C₇H₃N₂NaO₆ (P3₁21) was studied in r²SCAN+rVV10, where its single-axis rms displacement u_rms (Na, 0 K) equals 0.066 Å, its single-axis rms displacement u_rms (C, 0 K) equals 0.062 Å, its single-axis rms displacement u_rms (O, 0 K) equals 0.080 Å, its single-axis rms displacement u_rms (N, 0 K) equals 0.065 Å and its single-axis rms displacement u_rms (H, 0 K) equals 0.137 Å.
Within r2SCAN meta-GGA, BaBe₂(BO₃)₂ (Fddd) is found to have a single-axis rms displacement u_rms (Ba, 0 K) of 0.039 Å, a single-axis rms displacement u_rms (Be, 0 K) of 0.059 Å, a single-axis rms displacement u_rms (B, 0 K) of 0.052 Å and a single-axis rms displacement u_rms (O, 0 K) of 0.058 Å.